With r2SCAN+rVV10, without spin-orbit coupling, averaged at 300 K, over all directions, we obtain for Ba2MgGe2O7 (P-421m) an average effective mass of holes of 10.43 m₀. With r2SCAN+rVV10, without spin-orbit coupling, averaged at 300 K, over all directions, we obtain for monoclinic Tl2TeS4 (P2_1/c) an average effective mass of holes of 1.29 m₀.